First-principles data

With RPBE//r²SCAN+rVV10, we obtain for the etch step HBr(g) → Br (on 1 Ir) + H (on 1 O) (HBr splitting its H-Br bond, starting over Ir and O) on IrO2 (110) surface, no adsorbates (cell area 1.20 nm²) (remark: not checked against measurements) a ΔE from the separated reactants to the product of -2.20 eV. Calculations on the reaction Si-C + H2O → Si-OH + H-C of one molecule with one Si-C bond in organosilicate glass (SiCOH) with CH2 as a quarter of its bridges (modelled as Si32C16O48H32) (at one 1.86 Å bond picked as typical, with the attacked Si bonded to 2 O and 2 C, and the leaving C to 2 H and 2 Si at angles of 108°, 110° and 118° to the bond) with rev-vdW-DF2 on r²SCAN+rVV10 geometries (remark: the same calculation in r2SCAN+rVV10 missed its lab check on reaction energies; the glass is a bond-switching model) yield a net reaction energy E_rxn (reference: molecule in vacuum and empty glass matrix, negative values favorable) of -0.27 eV. With optB88-vdW//rev-vdW-DF2, we obtain for the reaction SiH2I2* → SiH2I* + I* on Si-terminated PtSi(011) (axes b < a < c) precovered with 3.8 CH2CHCH2 per nm² (1.58 nm² cell) (remark: not checked against measurements) a reaction energy relative to isolated adsorbed species, without coadsorbate interactions of -1.03 eV. With optB88-vdW//rev-vdW-DF2, we obtain for the surface reaction SiH3N(C(CH3)(NCH(CH3)2))(CH(CH3)2)(ads) → SiH2N(C(CH3)(NCH(CH3)2))(CH(CH3)2)(ads) + H(ads) on NiSi2(111) (Si termination) (remark: not checked against measurements) a reaction energy relative to isolated adsorbed species, without coadsorbate interactions of -1.01 eV. Calculations on Al(CH3)2Cl2(ads) → Al(CH3)Cl2(ads) + CH3(ads) on mixed-terminated (Al/Rh) RhAl(110) with r²SCAN+rVV10//rev-vdW-DF2 (remark: this method puts whole depositions too far uphill) yield a reaction energy relative to isolated adsorbed species, without coadsorbate interactions of -0.65 eV. With ωB97M-V//r²SCAN+rVV10, we obtain for the reaction BuSH → SBu* + H* (by S-H scission, opening one of the surface's Si-O bonds; BuSH = butanethiol) on α-cristobalite SiO2(101) with 4.9 Cl per nm² (1.63 nm² cell) (remark: not checked against measurements) an adsorbed-product state energy with respect to the isolated reactants of 0.94 eV. Calculations on the reaction SiCl* + H* → HCl* + Si* on Si-terminated C49-TiSi2(021) (axes a < c < b) with r²SCAN+rVV10//rev-vdW-DF2 (remark: not checked against measurements) yield a reaction energy relative to isolated adsorbed species, without coadsorbate interactions of 1.65 eV. With rev-vdW-DF2, we obtain for the reaction Ti(N(CH3)2)3(Cp)* → Ti(N(CH3)2)2(Cp)* + N(CH3)2* on Al-terminated Al3Ti(110) (remark: this method puts whole depositions too far uphill) a reaction energy relative to isolated adsorbed species, without coadsorbate interactions of -1.54 eV.